Computed values

Q: What does LDA give for CaTaNO2 (space group I4/mcm)?
A: The formation energy is -3.00 eV/atom.

Q: What does PET-OMat-S (machine-learned potential) give for Nb2Co3Sn2 (space group R3m)?
A: The formation energy is -0.17 eV/atom.

Q: What does RPA@r2SCAN give for L12 TaRh3 (space group Pm-3m)?
A: The formation energy is -0.62 eV/atom.

Q: What does r²SCAN give for Rb2NiBr5 (space group I4mm)?
A: The formation energy is -1.36 eV/atom.